DFT results

crystal & symmetry & case & theory & remark & result \\
\hline
alpha-quartz O2Si & P3221, No. 154 & boron-on-silicon substitution paired with a sulfur-on-oxygen substitution, charge 0, C1 symmetry, local vibrational mode: the 2nd highest of 4 & r2SCAN meta-GGA & its lab check passed, but had no case like this & isotopic shift Δν in the harmonic approximation (¹⁰B relative to ¹¹B at the B atom of the defect) 31.7 cm^-1; harmonic wavenumber shift Δν for ¹⁸O-for-¹⁶O substitution at one oxygen atom 1.38 Å from the defect's boron -15.6 cm^-1 \\
a-InGaZnO4 at a low density of 5.24 g/cm³ & - & O atom (bonded to 1 In and 2 Zn; 3.99 Å from the defect) at interstitial H (charge +1; as a hydroxyl; nearest metals Ga at 2.4 Å, Zn at 2.7 Å, Zn at 2.9 Å, Zn at 2.9 Å and Ga at 3.1 Å) & r2SCAN meta-GGA & not checked against measurements; a learned potential made the glass; without the cell's charged background, about 0.2 eV higher per unit of positive charge; with the core hole its sign may differ & initial-state O 1s core-level binding energy shift relative to the O average in the defect-free film -0.41 eV; O 1s binding energy shift without final-state effects, relative to the same atom in the absence of the defect 0.17 eV \\